First-principles data

PBEsol gives a random distribution of Pd on the Al sublattice of Al3Sc (Pm-3m) (Al-site fraction 4%, overall site fraction 2.9/100) a typical distance from Pd to the nearest Pd of 5.19 Å, a typical distance from Pd to the nearest Sc of 2.93 Å, a typical distance from Pd to the nearest Al of 2.76 Å, a typical distance from Sc to the nearest Sc of 4.01 Å, a typical distance from Sc to the nearest Al of 2.86 Å and a typical distance from Al to the nearest Al of 2.86 Å.